compound, theory, remark, result
NbN/Si(111) contact, r2SCAN with HSE06 band edges, this method failed its lab check, n-type SBH 0.62 eV; p-type SBH 0.50 eV
a-ZrO2/crystalline NbZr interface, r2SCAN with HSE06 band edges, a learned potential made the glass; doubtful, p-type SBH 4.276 eV
hexagonal SrCuAs(10-10) covered by face-centered cubic Au(110), r2SCAN+rVV10, -, shortest distance across the interface 2.49 Å; interface dipole potential step ΔV 1.39 eV
P63/mmc La(0001) on Cmcm CaSO4(001), r2SCAN+rVV10 with HSE06 band edges, this method failed a lab check: a barrier's change between two metals on one substrate, n-type SBH 2.05 eV; p-type SBH 6.17 eV
P21/m Pt6Si5(001) on F-43m GaN(110), r2SCAN+rVV10, this method failed a lab check: work of separation, separation work 2.49 J m-2
half-Heusler DyNiSb(100)/trigonal Te(10-10), r2SCAN+rVV10 with HSE06 band edges, 4f levels left out, valence band offset E_v(film) − E_v(substrate) 0.04 eV; conduction band offset E_c(film) − E_c(substrate) 0.06 eV
"ScSi on Si(001), with segregated Cl", r2SCAN with HSE06 band edges, this method failed its lab check, n-type SBH 0.35 eV; p-type SBH 0.77 eV
GaN channel with an a-Sc0.6Sn0.4O1.7 dielectric, dielectric-dependent PBE0, a learned potential made the glass, calculated gate dielectric bandgap 4.645 eV